Calculations on a Ga atom (bonded to 4 O; 3.76 Å from the defect) at an O vacancy holding one H (charge -1; as H on metal; the missing O was bonded to 2 In and 1 Ga; nearest metals Ga at 1.7 Å, In at 1.9 Å, Ga at 3.3 Å, Zn at 3.6 Å and In at 3.7 Å) in a-InGaZnO<sub>4</sub> at a low density of 4.75 g/cm³ with r²SCAN (remark: not checked against measurements; a learned potential made the glass; it may ionize in a larger cell; metals trap two of the electrons, and in HSE06 such forms are almost never as stable as charge +1; without the cell's charged background, about 0.2 eV higher per unit of positive charge; with the core hole its sign may differ) yield an initial-state Ga 1s core-level binding energy shift relative to the Ga average in the defect-free film of -0.14 eV and a Ga 1s BE shift (initial state only, same atom, defective minus pristine) of -0.18 eV.